First-principles data

compound, system, method, remark, mean phonon-defect scattering rate τ⁻¹ at a frequency of 2 THz [ns⁻¹], mean phonon-defect scattering rate τ⁻¹ at a frequency of 3 THz [ns⁻¹], mean phonon-defect scattering rate τ⁻¹ at a frequency of 4 THz [ns⁻¹], mean phonon-defect scattering rate τ⁻¹ at a frequency of 6 THz [ns⁻¹], mean phonon-defect scattering rate τ⁻¹ at a frequency of 8 THz [ns⁻¹], mean phonon-defect scattering rate τ⁻¹ at a frequency of 12 THz [ns⁻¹]
4H-SiC, "Zn dopant on a Si site, 4H phase, 1×10²⁰ cm⁻³ defects on Si h sites, charge state -2, without free-carrier scattering", HSE06 (partly with r2SCAN force constants) + T-matrix and Boltzmann transport, "the same calculation in r2SCAN missed its lab check on dopants that give free carriers; the defect's scattering is probably a little low; from a small supercell, whose images affect the defect strongly", 0.23, 2.0, 16, 270, 73, 89